Formula, Method, Remark, Result
tetragonal lanthanum oxybromide (001)/trigonal BaMg₂Sb₂(0001), r2SCAN+rVV10, -, work of separation W_sep 0.322 J/m^2; minimum interfacial distance 2.80 Å; interface dipole -0.488 eV
NiAl(110) on TaN-ended TaN(11−21) (ε-TaN structure), r2SCAN+rVV10, -, work of separation W_sep 2.91 J/m^2; adhesion work (no more than twice the surface energy of the metal) 2.91 J/m^2; angle of contact 62.8 degrees; equilibrium interface separation deq 2.08 Å
fcc copper(110)/rhombohedral cesium germanium iodide (112̄0), r2SCAN+rVV10, this method failed a lab check: work of separation, work of separation W_sep 0.967 J/m^2
"monoclinic hafnium triselenide (101)/tetragonal tungsten trioxide (001), lattice match 2", r2SCAN+rVV10, -, work of separation W_sep 0.299 J/m^2; minimum interfacial distance 2.30 Å; interface dipole -1.07 eV
α-V₂C(010)/cubic boron phosphide (110), r2SCAN+rVV10, this method failed a lab check: work of separation, work of separation W_sep 3.52 J/m^2
"trigonal lanthanum oxide (0001)/cubic hafnium oxide (110), lattice match 2", r2SCAN+rVV10, -, work of separation W_sep 2.36 J/m^2; minimum interfacial distance 2.00 Å; interface dipole -0.397 eV
β′-TaRu(111)/rock-salt holmium monosulfide (100), r2SCAN+rVV10, -, work of separation W_sep 2.72 J/m^2; minimum interfacial distance 2.37 Å; contact potential 2.09 eV
hexagonal cadmium sulfide (0001)B/cubic indium arsenide (111)A, r2SCAN+rVV10, -, work of separation W_sep 1.42 J/m^2; minimum interfacial distance 2.58 Å; interface dipole 0.150 eV
orthorhombic barium bromide (100)/cubic lutetium oxide (110), r2SCAN+rVV10, -, work of separation W_sep 0.701 J/m^2; minimum interfacial distance 2.39 Å; interface dipole 1.06 eV
P63/mmc Mg(0001) on F-43m InP(111)B, r2SCAN+rVV10, this method failed a lab check: work of separation, work of separation W_sep 1.47 J/m^2
"cubic ruthenium aluminide (110)/fcc copper(100), lattice match 3", r2SCAN+rVV10, -, work of separation W_sep 3.99 J/m^2; minimum interfacial distance 2.48 Å; contact potential 0.286 eV
trigonal silver subfluoride (101̄0)/cubic calcium selenide (100), r2SCAN+rVV10, this method failed a lab check: work of separation, work of separation W_sep 1.20 J/m^2
zinc-blende beryllium telluride (110)/cubic cadmium sulfide (110), r2SCAN+rVV10, -, work of separation W_sep 1.30 J/m^2; minimum interfacial distance 2.08 Å; interface dipole 0.135 eV
hexagonal nickel arsenide (101̄0)/orthorhombic Ba₂ZnAs₂(010), r2SCAN+rVV10, this method failed a lab check: work of separation, work of separation W_sep 0.817 J/m^2
hexagonal gallium nitride (112̄0)/titanium dioxide (112) [I4₁/amd], r2SCAN+rVV10, -, work of separation W_sep 1.98 J/m^2; minimum interfacial distance 1.85 Å; interface dipole -0.856 eV
B2 PrMg(111)/fcc rhodium(111), r2SCAN+rVV10, -, work of separation W_sep 3.68 J/m^2; minimum interfacial distance 2.71 Å; contact potential -2.83 eV